Simulation summary

gaseous TiCl4(thf)⁺ (doublet, cation of: tetrachloro(tetrahydrofuran)titanium) was studied in ωB97X-D3(BJ), where its Ti Hirshfeld charge equals 0.45 e, its Hirshfeld q_min(Cl) equals -0.02 e, its max. Hirshfeld charge on one Cl atom equals 0.09 e, its q_Hirshfeld(thf) equals 0.47 e, its Hirshfeld ρs(Ti) equals 0.01 and its lowest Hirshfeld spin population on a single Cl atom equals 0.00.